Computed values

underdense amorphous InGaZnO4 of density 5.53 g/cm³, O atom (of those within 4 Å) whose 1s level changes most at an O vacancy (charge 0) / r2SCAN with a full core hole (remark: such values missed their lab check; a learned potential made the glass; some sites may ionize in a larger cell; some sites include a lasting rearrangement of the glass) / onset of the O K-edge absorption (where the cross-section reaches 0.25 Mb, with 1 eV broadening, calibrated to ZnO's measured peak, mean over 16 sites) 531.89 eV / onset of the O K-edge absorption (where the cross-section reaches 0.25 Mb, with 1 eV broadening, calibrated to ZnO's measured peak, lowest of 16 sites) 531.05 eV / onset of the O K-edge absorption (where the cross-section reaches 0.25 Mb, with 1 eV broadening, calibrated to ZnO's measured peak, highest of 16 sites) 532.47 eV / scatter (1σ) of the onset of the O K-edge absorption (over 16 sites) 0.46 eV / onset of the O K-edge absorption (where the cross-section reaches 0.25 Mb, with 1 eV broadening, calibrated to ZnO's measured peak, mean over the 3 sites where it's bonded to 2 Ga and 1 Zn) 532.29 eV / onset of the O K-edge absorption (where the cross-section reaches 0.25 Mb, with 1 eV broadening, calibrated to ZnO's measured peak, mean over the 5 sites where it's bonded to 1 In, 1 Ga and 1 Zn) 531.74 eV